According to HSE06, CaGa2As2 (No. 166) has a formation energy of -0.73 eV per atom.
At the r²SCAN level, Na2HgPb (No. 63) shows a formation energy of -0.24 eV per atom.
At the r²SCAN level, VReO6 (No. 6) shows a formation energy of -1.92 eV per atom.
At the r²SCAN level, CsAc(CO3)2 (No. 166) shows a formation energy of -2.28 eV per atom.